Calculated properties

[PBEsol] ordered LaAs0.5Sb0.375P0.125 (#139): ΔH_mix relative to La2AsSb (P4/mmm) and La2AsP (P4/mmm) = 1.747 meV per atom